Calculated properties

| Compound | Space group | System | Method | Distance between the Ru-Si neighbours that the load stretches most (at 0% tensile strain) [Å] | Distance between the Ru-Si neighbours that the load stretches most (at 1.2% tensile strain) [Å] | Distance between the Ru-Si neighbours that the load stretches most (at 3% tensile strain) [Å] | Distance between the Ru-Si neighbours that the load stretches most (at 6% tensile strain) [Å] |
|---|---|---|---|---|---|---|---|
| RuSi | Pm-3m | uniaxial deformation normal to the (110) planes, Poisson effect suppressed | r²SCAN | 2.523 | 2.543 | 2.574 | 2.625 |